| formula | space group | system | functional | remark | result | measured |
|---|---|---|---|---|---|---|
| ordered Sr$_{4}$BeGe$_{0.5}$Si$_{2.5}$O$_{14}$B$_{2}$ | No. 3 | - | DFT-r2SCAN | - | ΔH$_{f}$ -3.04 eV atom⁻¹ | - |
| Rh$_{2}$W | No. 63 | - | DFT-r2SCAN | - | lowest Drude plasma frequency in any crystal direction 3.85 eV; ħω_p (largest principal component) 5.87 eV; a-axis plasma energy ħω_p 3.85 eV; plasma frequency for light polarized along b 4.22 eV; c-axis plasma frequency 5.87 eV; root-mean-square Fermi speed ⟨v_F²⟩^(1/2) 4.02 10⁵ m/s | - |
| Na2CuTiO4 | C2/m | - | r²SCAN+U | - | total magnetic moment per atom 0.00 μB/atom | - |
| CoPt3 | Cmmm | double counting: fixed, bands: r2scan, kelvin: 600 | r²SCAN+DMFT at 600 K with a fixed double counting | - | change in resistivity ρ on lowering the assumed scattering rate from Γ to Γ/10 43 %; S²σ (paramagnetic, DMFT, T = 600 K) 7.4 μW/(cm K²); paramagnetic DMFT electronic thermal conductivity at 600 K 57.8 W/(m K) | - |
| Nb$_{6}$Ti$_{2}$B(111) | No. 63 | - | DFT-PBEsol | - | γ$_{surf}$ 2.30 J m⁻² | - |
| HgNa$_{2}$GeS$_{4}$ | No. 121 | - | r²SCAN, averaged at 300 K, over all directions | - | average effective mass of holes 1.66 m_0 | - |
| GaSiSe | No. 166 | - | r²SCAN+D4 | - | shear modulus G 24 GPa; E 59 GPa | - |
| CsLuSeO$_{3}$I$_{2}$ | No. 11 | - | DFT-HSE06 | - | ΔH$_{f}$ -1.81 eV atom⁻¹ | - |
| Bi$_{2}$CaO$_{6}$ | No. 162 | - | DD-r²SCANH with spin-orbit coupling | - | smallest vertical gap relative to the band gap E$_{g}$, both from DD-r2SCANH 0.17 eV | - |
| silica (SiO$_{2}$) | No. 167 | - | DFT-HSE06 | - | theoretical energy band gap 7.68 eV | SiO2 (amorphous, fused silica): band gap = 9.0 eV (298 K) |
| Ga6Se5S4 | Pmmn | - | HSE06+D3 | - | total magnetic moment per atom 0.00 μB/atom | - |
| V2TcC | R-3m | spin-orbit: if heavy | DFT-r2SCAN | - | logarithmic average phonon frequency ω$_{log}$ in r2SCAN, including any spin-orbit correction 19.7 meV; clean-limit London penetration depth (r2SCAN, with any spin-orbit correction) 50 nm; clean-limit coherence length (r2SCAN, with any SOC correction) 71 nm; relative spread of the superconducting gap over the Fermi surface (r2SCAN, with any SOC correction) 56 %; λ⟨ω²⟩ (r2SCAN, with any SOC correction) 558 meV² | - |
| CuPdDySi$_{2}$ | No. 119 | - | DFT-r2SCAN | 4f moments left out | total magnetic moment per atom 0.00 μB/atom | - |
| MgZr2O5 | Cmcm | - | a fit to the RPA's screening (on r²SCAN's bands) | - | range-separation parameter of the model dielectric function 1.36 Å⁻¹ | - |
| Sc$_{4}$SrSi$_{5}$O$_{17}$ | No. 11 | - | r²SCAN0, of the electrons alone, at long wavelengths | - | refractive index anisotropy (Δn) 0.026; RI 1.724 | - |
| LiAlGe5 | C2 | - | r²SCAN+rVV10 | - | shear modulus G 35 GPa; E 89 GPa | - |